Simulation summary

## Mg3Zn4Te7 (space group R3m)
PBEsol results
C13: 27.34 GPa
C33: 78.40 GPa
C44: 13.13 GPa
ν_VRH: 0.328
longitudinal sound speed in the polycrystalline material: 3.679 km/s
speed of sound (shear waves, polycrystal): 1.862 km/s

## tetragonal Mg2NaAlTe4 (space group I-42m, no. 121)
r²SCAN results
theoretical density: 3.717 g cm⁻³
nearest-neighbor distance averaged over all atoms: 2.721 Å
unit-cell edge length a: 6.745 Å
cell length c: 11.96 Å
mean Na-site bond distance (CN = 4): 3.035 Å

## cubic ordered Na1.75Li0.25O (space group P-43m, no. 215)
PBEsol results
remark: doubtful: the cell and its end members may not have kept one structure
mixing energy relative to Li2O and Na2O in the Fm-3m structure: 44.37 meV/atom

## rhombohedral InAlPAs (space group R3m, no. 160), biaxial ε∥ = -0.5%, (0001) plane
DSH results
calculated Eg (direct): 2.156 eV